First-principles data

amorphous SiO2 with 4.1 OH per nm², reaction [C4H9O3P]H* + Mo(NtBu)2(NMe2)2 → [C4H9O3P]Mo(NtBu)2(NMe2)* + HNMe2 (Mo(NtBu)2(NMe2)2 = bis(tert-butylimido)bis(dimethylamido)molybdenum) at a full inhibitor layer of butylphosphonic acid (bound by BuPO3H2 + OH* → PC4H10O3* + H2O; 3.4 per nm²), less one molecule per cell,, 1.45 nm² cell, gas at 10 Pa by transition-state theory on ωB97M-V//r2SCAN+rVV10 (remark: not checked against measurements; a chelated product may be lower; a lower path may exist; from a constrained structure, not a true saddle; one patch of a glass that a learned potential made; the slab has a lower form; the top may be a constrained point on the way into the layer; with estimated vibrations) → log10(r_net / s⁻¹) per site at 150 °C, competing reactions neglected 0.4, log10(r_net / s⁻¹) per site at 250 °C, competing reactions neglected -1.2, log10(r_net / s⁻¹) per site at 350 °C, competing reactions neglected -2.3
amorphous Si3N4 surface with 4.3 NH2 nm⁻² and 4.3 NH nm⁻², reaction N-H* + MoO2Cl2 → N-MoO2Cl* + HCl at a full inhibitor layer of benzoic acid (bound by PhCOOH + NH2* → C7H5O2* + NH3; 4.3 per nm²), in-plane cell area 1.16 nm², pressure of the gas 10 Pa by transition-state theory on optB88-vdW//r2SCAN+rVV10 (remark: not checked against measurements; an unconfirmed saddle; its edge-sharing tetrahedra may be unusually reactive; one patch of a glass that a learned potential made; the slab has a lower form; with estimated vibrations) → log10(r_net / s⁻¹) per site at 250 °C, competing reactions neglected -20.1, log10(r_net / s⁻¹) per site at 400 °C, competing reactions neglected -15.7, log10(r_net / s⁻¹) per site at 550 °C, competing reactions neglected -12.8
bare Ru(0001) slab, reaction [C4H9S]* + Ru(EtCp)(dmpd) → dmpd* + [C4H9S]Ru(EtCp) (Ru(EtCp)(dmpd) = (2,4-dimethylpentadienyl)(ethylcyclopentadienyl)ruthenium) at a full inhibitor layer of butanethiol (bound by BuSH → C4H9S* + ½ H2; 5.7 per nm²), in-plane cell area 1.57 nm², pressure of the gas 10 Pa by transition-state theory on r2SCAN+rVV10 (remark: not checked against measurements; from a constrained structure, not a true saddle; the final products' energy is unknown; with estimated vibrations) → log10(r_net / s⁻¹) per site at 150 °C, competing reactions neglected -78.1, log10(r_net / s⁻¹) per site at 250 °C, competing reactions neglected -63.4, log10(r_net / s⁻¹) per site at 350 °C, competing reactions neglected -53.3
bare W(110) slab, reaction Mo(NtBu)2(NMe2)2 → Mo(NtBu)2(NMe2)* + NMe2* (Mo(NtBu)2(NMe2)2 = bis(tert-butylimido)bis(dimethylamido)molybdenum) at a full inhibitor layer of bis(dimethylamino)dimethylsilane (bound by SiMe2(NMe2)2 → SiC4H12N* + C2H6N*; 1.3 per nm²), less one molecule per cell,, in-plane cell area 1.48 nm², pressure of the gas 10 Pa by transition-state theory on r2SCAN+rVV10 (remark: not checked against measurements; an unconfirmed saddle; the inhibitors move aside, over an unknown barrier; with estimated vibrations) → log10(r_net / s⁻¹) per site at 150 °C, competing reactions neglected 4.2, log10(r_net / s⁻¹) per site at 250 °C, competing reactions neglected 4.1, log10(r_net / s⁻¹) per site at 350 °C, competing reactions neglected 4.1
amorphous Al2O3 film surface with an areal OH density of 7.2/nm², reaction [C4H12NSi]* + Ru(tmm)(CO)3 → [C4H12NSi]Ru(tmm)(CO)2* + CO (Ru(tmm)(CO)3 = tricarbonyl(trimethylenemethane)ruthenium) at a full inhibitor layer of bis(dimethylamino)dimethylsilane (bound by SiMe2(NMe2)2 + H* → SiC4H12N* + C2H7N; 1.8 per nm²), less one molecule per cell,, in-plane cell area 1.11 nm², pressure of the gas 10 Pa by transition-state theory on rev-vdW-DF2//r2SCAN+rVV10 (remark: not checked against measurements; an unconfirmed saddle; one patch of a glass that a learned potential made; the slab has a lower form; with estimated vibrations) → log10(r_net / s⁻¹) per site at 150 °C, competing reactions neglected -17.4, log10(r_net / s⁻¹) per site at 250 °C, competing reactions neglected -14.1, log10(r_net / s⁻¹) per site at 350 °C, competing reactions neglected -11.8